| formula | symmetry | system | method | bond length N-Hf (at the defect) [Å] |
|---|---|---|---|---|
| hexagonal La2O3 | P-3m1 | Hf on La's site next to N on O's site, charge -2, at a 4-fold site of O, C1 but nearly Cs symmetry | PBEsol at r2SCAN's lattice | 2.028 |